First-principles data

According to r2SCAN+U+rVV10, Mn₂PdO₆ (space group P-31m) (at T = 300 K) has a κ_L of 99 W/(m K), a κ_L (isotopically pure) of 100 W/(m K), a κ_lat (grain size 100 nm) of 41 W/(m K), a thermal diffusivity due to phonons of 37 mm²/s, an isochoric heat capacity per unit volume of 2.68 MJ/(m³ K) and a heat-capacity-weighted anharmonic phonon linewidth as a percentage of frequency of 0.28.

According to r2SCAN+rVV10, Te2O3F2 (space group P-1) (at 300 K) has a lattice thermal conductivity along the a axis of 2.8 W/(m K), a lattice thermal conductivity κ_l in the b direction of 3.3 W/(m K) and a κ_L along c of 2.8 W/(m K).

According to r²SCAN, Ti₂Ru₃As₂ (space group R3m) (at T = 600 K) has a lattice thermal conductivity along the a axis of 5.9 W/(m K), a lattice thermal conductivity κ_l in the b direction of 5.9 W/(m K) and a κ_L along c of 4.4 W/(m K).

According to r2SCAN+U, VF2 (space group P42/mnm) (at 600 K) has a κ_L of 6.0 W/(m K), a κ_L (isotopically pure) of 6.0 W/(m K), a κ_lat (grain size 100 nm) of 5.2 W/(m K), a thermal diffusivity due to phonons of 1.9 mm²/s, an isochoric heat capacity per unit volume of 3.16 MJ/(m³ K) and a heat-capacity-weighted anharmonic phonon linewidth as a percentage of frequency of 3.7.

According to r2SCAN+rVV10, ZnSnSbAs (space group I2₁2₁2₁) (at T = 300 K) has a κ_L of 11 W/(m K), a κ_L (isotopically pure) of 12 W/(m K), a κ_lat (grain size 100 nm) of 4.9 W/(m K), a thermal diffusivity due to phonons of 8.0 mm²/s, an isochoric heat capacity per unit volume of 1.42 MJ/(m³ K) and a heat-capacity-weighted anharmonic phonon linewidth as a percentage of frequency of 1.0.

According to r²SCAN, Cd₂SnSiP₄ (space group I-4) (at T = 600 K) has a κ_L of 5.2 W/(m K), a κ_L (isotopically pure) of 5.3 W/(m K), a κ_lat (grain size 100 nm) of 2.2 W/(m K), a thermal diffusivity due to phonons of 3.0 mm²/s, an isochoric heat capacity per unit volume of 1.72 MJ/(m³ K) and a heat-capacity-weighted anharmonic phonon linewidth as a percentage of frequency of 2.3.

According to r2SCAN+U, Cr(SO₄)F (space group C2/c) (at T = 300 K) has a lattice thermal conductivity along the a axis of 8.6 W/(m K), a lattice thermal conductivity κ_l in the b direction of 2.7 W/(m K) and a κ_L along c of 7.4 W/(m K).

At the r²SCAN level, RbUO₃Cl (space group P2₁/m) (at T = 300 K) shows a lattice thermal conductivity along the a axis of 0.62 W/(m K), a lattice thermal conductivity κ_l in the b direction of 2.1 W/(m K) and a κ_L along c of 0.37 W/(m K).

At the r2SCAN+rVV10 level, MgGa₂Se₄ (space group R-3m) (at T = 600 K) shows a κ_L of 4.0 W/(m K), a κ_L (isotopically pure) of 4.0 W/(m K), a κ_lat (grain size 100 nm) of 2.9 W/(m K), a thermal diffusivity due to phonons of 2.3 mm²/s, an isochoric heat capacity per unit volume of 1.70 MJ/(m³ K) and a heat-capacity-weighted anharmonic phonon linewidth as a percentage of frequency of 2.8.

At the r2SCAN+rVV10 level, GeAsTe (space group Pnna) (at T = 300 K) shows a κ_L of 2.3 W/(m K), a κ_L (isotopically pure) of 2.3 W/(m K), a κ_lat (grain size 100 nm) of 1.5 W/(m K), a thermal diffusivity due to phonons of 1.7 mm²/s, an isochoric heat capacity per unit volume of 1.33 MJ/(m³ K) and a heat-capacity-weighted anharmonic phonon linewidth as a percentage of frequency of 0.85.

According to r2SCAN+rVV10, Cs2GeSe4 (space group C2/m) (at 300 K) has a lattice thermal conductivity along the a axis of 0.45 W/(m K), a lattice thermal conductivity κ_l in the b direction of 0.57 W/(m K) and a κ_L along c of 0.42 W/(m K).

At the r2SCAN+rVV10 level, CdI2-type MgI2 (space group P-3m1) (at 300 K) shows a κ_L of 2.7 W/(m K), a κ_L (isotopically pure) of 2.7 W/(m K), a κ_lat (grain size 100 nm) of 2.2 W/(m K), a thermal diffusivity due to phonons of 2.3 mm²/s, an isochoric heat capacity per unit volume of 1.17 MJ/(m³ K) and a heat-capacity-weighted anharmonic phonon linewidth as a percentage of frequency of 6.5.

According to r²SCAN, Mg2Si2As3P (space group C2) (at 300 K) has a lattice thermal conductivity along the a axis of 18 W/(m K), a lattice thermal conductivity κ_l in the b direction of 17 W/(m K) and a κ_L along c of 18 W/(m K).

At the r2SCAN+U level, delafossite CuCoO2 (space group R-3m) (at 600 K) shows a κ_L of 48 W/(m K), a κ_L (isotopically pure) of 49 W/(m K), a κ_lat (grain size 100 nm) of 27 W/(m K), a thermal diffusivity due to phonons of 13 mm²/s, an isochoric heat capacity per unit volume of 3.82 MJ/(m³ K) and a heat-capacity-weighted anharmonic phonon linewidth as a percentage of frequency of 4.0.

According to r²SCAN, orthorhombic Ca2Si (space group Pnma) (at 600 K) has a lattice thermal conductivity along the a axis of 1.3 W/(m K), a lattice thermal conductivity κ_l in the b direction of 1.4 W/(m K) and a κ_L along c of 1.4 W/(m K).

According to r²SCAN, Zr5Ge4 (space group P41212) (at 600 K) (remark: metallic, and in good metals electrons carry most of the heat; the lattice part leaves out scattering by electrons, so may be too high) has a κ_L of 2.5 W/(m K), a κ_L (isotopically pure) of 2.5 W/(m K), a κ_lat (grain size 100 nm) of 2.0 W/(m K), a thermal diffusivity due to phonons of 1.2 mm²/s, an isochoric heat capacity per unit volume of 2.11 MJ/(m³ K) and a heat-capacity-weighted anharmonic phonon linewidth as a percentage of frequency of 1.1.